Within optB88-vdW//rev-vdW-DF2, the bond scission of adsorbed CH3C(C)CH that gives CH3CC* and CH* on the Si-terminated (110) surface of Mo5Si3 (remark: the same calculation in rev-vdW-DF2 missed its lab check) is found to have an ETS − EIS, with the adsorbed reactant as initial state of 0.82 eV.

A surface Mo atom (bonded to 10 Mo, and to 2 Cl and P of the adsorbate; 0.3 Å above the adsorbate-free surface's top heavy atom) beside reacted PCl3 (split into P (on Mo) and 3 × Cl (on Mo)) on bare Mo(110) (coverage 0.89 per nm²) was studied in r²SCAN+rVV10 (remark: other products may be lower), where its smallest bond length d(Mo–Mo) equals 2.67 angstrom, its maximum Mo–Mo bond length equals 3.32 angstrom, its shortest surface–adsorbate Mo–Cl distance equals 2.61 angstrom, its d_max(Mo–Cl) to the adsorbate equals 2.62 angstrom and its substrate–adsorbate bond distance d(Mo–P) equals 2.68 angstrom.

Au on Zn's site in ZnInGaO4 in R3m was studied in r²SCAN with HSE06 band edges (remark: this method missed its lab check on levels), where its no-phonon line energy for hole trapping by the defect in charge state 0 equals 2.04 eV, its reorganization energy for hole capture by the q = 0 defect equals 0.97 eV, its mean phonon energy ħω for hole capture at q = 0 equals 48 meV, its lower bound to the Huang-Rhys S factor for hole capture at a centre in charge state 0 equals 20.2, its classical energy barrier for hole capture by multiphonon emission at charge 0 equals 0.30 eV and its 300 K emission peak width (FWHM) for capture of a VBM hole by the 0 charge state equals 0.59 eV.

The etch step (*O)2(*SiF)SiF + HF(g) → (*O)(*SiF)SiF2 + *OH (HF breaking the Si-O back bond; O inserted in two of its back bonds) on fluorine-passivated Si(100)-2×1 surface with one fluorine atom on each dimer atom (1.18 nm² surface cell) was studied in HSE06-D3(BJ)//r²SCAN+rVV10 with a CCSD(T) cluster correction (remark: not checked against measurements), where its adsorption energy ΔE_ads of the unreacted species (more negative = more strongly bound) equals -0.23 eV and its product energy relative to the separated reactants equals -0.39 eV.